Calculated properties

V3W2 (R-3m)
functional: r2SCAN
volume per atom: 14.3 Å³ per atom